Computed values

compound; case; theory; remark; ΔEFS vs. DB⁰ + HF(g) [eV]
Ga dangling bond with two Sb and one O back-bond near the Al₂O₃/Ga-terminated GaSb(001) interface; 0.2 Å into the GaSb from interface 1, the upper cation-terminated (001) face of GaSb against Al2O3, total charge 0, reaction: Ga• + HF → Ga-F + H; LC-ωPBE; "one path at one site in one model; the released atom ends up bonded, not free; an end point may not be fully relaxed; the products have a lower arrangement; not checked against measurements"; -0.76
N3≡Ga• dangling bond near the SiO₂/Al₀.₂₅Ga₀.₇₅N polar-face interfaces; 0.6 Å into the Al0.25Ga0.75N from interface 1, the metal face, (0001), of Al0.25Ga0.75N against SiO2, total charge 0, reaction: among the atoms of Ga• + HF, a step that breaks F-H and forms Al-F and O-H; HISS; "one path at one site in one model; an end point may not be fully relaxed; the path dips below its end; not checked against measurements"; -1.66